Calculated properties

r2SCAN gives ZnCdCaAs2 [P3m1] a calculated minimum direct energy gap of 0.69 eV. r2SCAN gives Ru4WZrLu2 [R-3m] a volume of 16.9 A^3/atom. the study of adsorption in HSE06+D4 (starting from r2SCAN's structures) gives the (10-10) surface of Cu3Ge [P63/mmc] a ΔE_ads of S (HSE06-D4) of -1.10 eV. r2SCAN+rVV10 predicts that GeAsS3F(0 0 1) [C2/m] (remark: about 2.6 eV less on a face of like energy) has an IE (semilocal DFT) of 7.86 eV and a depth of the conduction band minimum below the vacuum level in semilocal DFT of 5.47 eV. r2SCAN gives YMnWO6 [Pna21] (remark: the magnetic order is undecided) a maximum local magnetic moment of 3.21 Bohr magnetons, a magnetization of 0.45 T and an energy of the lowest non-ferromagnetic order relative to the ferromagnetic state of 1 meV per magnetic atom. HSE06 gives ZnO [Pbca] a calculated minimum direct energy gap of 2.54 eV, a D_calc of 5.40 g cm⁻³ and an energy above the convex hull of competing phases of 29 meV per atom. In experiments on ZnO (wurtzite, P63mc), the band gap is 3.2 eV. In experiments on ZnO (zincite, P63mc), the density is 5.6 g/cm³. r2SCAN gives Al2Zr4CaC3 [P-3m1] a formation energy from the elements of -0.67 eV/atom. derived from HSE06, and from the study of doping limits (r2SCAN, against HSE06's band edges) predicts that Ga2Ge2S5 [Pna21] has an energy span from the hole-doping limit to the electron-doping limit of 0.84 eV. r2SCAN gives β-GaNaO2 a magnetic moment per atom of 0.00 μB/atom. r2SCAN+rVV10 predicts that Pb2Te3 [C2/c] has a D_calc of 7.74 g cm⁻³, an energy above the convex hull of competing phases of 78 meV per atom and an E_coh per atom of 3.03 eV/atom. r2SCAN gives ZrHfAs2 [P-6m2] a volume of 20.1 A^3/atom. r2SCAN predicts that Ru4CsSi2As2(0 0 1) [P4/mmm] has a specific surface energy of 0.32 J/m². HSE06 gives SnV(BO3)2 [R-3] a calculated minimum direct energy gap of 2.32 eV. r2SCAN predicts that Nb2BiSbO8(1 1 0) [P2_1] has a specific surface energy of 0.84 J/m². r2SCAN gives InTi4N5 [C2/m] a volume of 11.3 A^3/atom. r2SCAN predicts that the (01-12) surface of KSr2NClF [P3m1] has a specific surface energy of 0.37 J/m². r2SCAN+rVV10 gives TlGd4Al3Nb2O16 [P21/c] a D_calc of 7.25 g cm⁻³, an energy above the convex hull of competing phases of 27 meV per atom and an E_coh per atom of 6.80 eV/atom. HSE06+D3 gives RbGeP [R3m] a formation energy from the elements of -0.35 eV/atom. r2SCAN gives Ti15AuO32 [P-1] a bulk modulus K of 199 GPa. r2SCANh predicts that Rh6AlAg24GdF48 [P-1] (remark: the magnetic order is undecided) has a magnetic moment per atom of 0.09 μB/atom. r2SCAN gives Hf5N6H2(0001) [P-3m1] a specific surface energy of 0.10 J/m². r2SCAN+rVV10 gives Bi6CuZr6S19Cl5 [Pmn21] a formation energy from the elements of -1.21 eV/atom. r2SCAN gives ZnP2Cl [P2_1/c] a shear modulus μ of 16 GPa and an E-modulus of 39 GPa. r2SCAN gives Mn4GeSe8 [F-43m] a shear modulus μ of 19 GPa and an E-modulus of 49 GPa.